Calculated properties

PBEsol predicts that Ga3AlN4 (R3m) has a minimum optical phonon frequency ω_min at the Γ point (imaginary modes negative) of 103.2 cm⁻¹, a direction-averaged lattice contribution to the thermal conductivity at 300 K of 120.5 W/(m·K), a κ_L (⊥ c, 300 K) of 140.2 W/(m·K) and a directionally averaged lattice thermal conductivity at 300 K without isotope scattering of 134.9 W/(m·K).